According to PBEsol, TiPbO$_2$Te in Pmm2 (remark: doubtful) has a mean density of states in a window of roughly ±0.2 eV centred on E$_F$ of 0.113 states/eV per atom.

At the PBE+D3(BJ) level, Sn$_2$LaKO$_6$ in P4/mmm (+3% uniaxial strain parallel to [001]) shows an electron band mass of 0.19 m_0.

At the LDA level, Pt$_4$GeSi in P$\bar{6}$m2 (2.5 GPa) shows a theoretical bandgap of 0.00 eV.

At the PBEsol level, GeZrN$_2$ in P4/mmm shows a K$_0$ of 199 GPa.